Within r2SCAN meta-GGA, orthorhombic Ni2InSn2 (Pmmn, No. 59) is found to have a reflectivity for light of wavelength 450 nm of 47 %, a reflectivity for light of wavelength 550 nm of 61 %, a reflectivity for light of wavelength 633 nm of 64 % and a reflectivity for light of wavelength 650 nm of 64 %.

orthorhombic Gd3InO6 (Cmc21, No. 36) was studied in r2SCAN meta-GGA, where its principal component of the electric field gradient at the indium site equals -12.3 ×10²¹ V/m², its (V_xx − V_yy)/V_zz at the In site equals 0.19, its absolute value of the nuclear quadrupole coupling constant of indium equals 230 MHz and its highest nuclear quadrupole resonance frequency of indium equals 38.3 MHz.

tetragonal NaGdOSe (I-4m2, No. 119) was studied in r2SCAN shifted to the HSE06 gap, where its refractive index perpendicular to the c axis at 589 nm equals 2.26 and its refractive index along the c axis at 589 nm equals 2.22.

Within HSE06 hybrid DFT, elpasolite K2NaFeF6 is found to have a computed minimum vertical gap between the valence and conduction bands of 5.30 eV.

Within r2SCAN meta-GGA, orthorhombic La3AuGe3 (Imm2, No. 44) is found to have a bulk elastic modulus of 72 GPa.

hexagonal ThRu3Si2 (P6/mmm, No. 191) was studied in r2SCAN meta-GGA, where its reflectivity for light of wavelength 450 nm equals 46 %, its reflectivity for light of wavelength 550 nm equals 51 %, its reflectivity for light of wavelength 633 nm equals 55 % and its reflectivity for light of wavelength 650 nm equals 55 %.

Within r2SCAN+rVV10, Rb3NaNp2Se6 (C2/m) is found to have a magnitude of the spin contribution to the neptunium magnetic moment in the presence of SOC of 2.89 Bohr magnetons.

PdPt2Cu2 (Cmmm) was studied in r2SCAN meta-GGA, where its nearest-neighbour Pd–Cu distance equals 2.63 Å and its nearest-neighbour Pt–Cu distance equals 2.63 Å.

Within r2SCAN+rVV10, triclinic CH2N6O2 (P-1, No. 2) is found to have an effective electron mass at 3° to the a direction of 2.6 m_0 and an effective mass of electrons at an angle of 12° to the crystallographic b axis of 33 m_0.

triclinic C10H15ClCuN2O2S (P-1, No. 2) was studied in r2SCAN+rVV10, where its mean atoms-in-molecules (AIM) basin volume for Cl equals 31.5 Å³.

Within r2SCAN+rVV10, monoclinic HgOsBr6 (C2/c, No. 15) is found to have a conduction-band effective mass at 3° from the normal to the (001) plane of 3.7 m_0, a m_e* along b of 3.9 m_0 and an effective electron mass at 3° to the a direction of 5.7 m_0.

orthorhombic Y6IrAg5 (Cmmm, No. 65) was studied in r2SCAN meta-GGA, where its ε″ (interband, 0.5 eV) equals 73, its ε″ (interband, 0.75 eV) equals 41, its ε″ (interband, 1 eV) equals 20, its ε″ (interband, 1.25 eV) equals 12, its ε″ (interband, 1.5 eV) equals 8.8 and its ε″ (interband, 2 eV) equals 8.1.

Sc3InC2 (P63/mmc) was studied in r2SCAN meta-GGA, where its mean Bader charge on scandium atoms equals 1.67 e, its mean Bader charge on indium atoms equals -0.67 e and its mean Bader charge on carbon atoms equals -2.17 e.

LiScHfO4 (Imma) was studied in r2SCAN shifted to the HSE06 gap, where its real part of the refractive index for E ∥ a at 589 nm equals 1.90, its refractive index for 589 nm light polarised parallel to the b-axis equals 1.93 and its refractive index along the c axis at 589 nm equals 1.91.

Within r2SCAN+rVV10, orthorhombic AgInSe2 is found to have a centroid of the occupied Se 4p PDOS (E_VBM = 0) of -2.77 eV.

triclinic C15H7FO2 (P-1, No. 2) was studied in r2SCAN+rVV10, where its electron occupation of the 2p subshell per fluorine atom equals 5.2 and its centroid of the occupied F 2p PDOS (E_VBM = 0) equals -6.37 eV.